First-principles data

Crystal	Symmetry	Functional	Result
Al3Mn2	P4132	DFT (r2SCAN)	density 4.54 g/cm³; energy above competing phases 92 meV/atom; cohesive energy 3.65 eV/atom; states at Fermi level 0.42 per eV per atom
HoFeB4	Pbam	DFT (r2SCAN)	density 7.74 g/cm³; energy above competing phases -40 meV/atom; states at Fermi level 0.20 per eV per atom
GeHoNi	Pnma	DFT (r2SCAN)	density 9.49 g/cm³; energy above competing phases -42 meV/atom; states at Fermi level 0.53 per eV per atom
As3Ge3Rb	Pnma	DFT (r2SCAN)	density 4.52 g/cm³; energy above competing phases -9 meV/atom; cohesive energy 3.26 eV/atom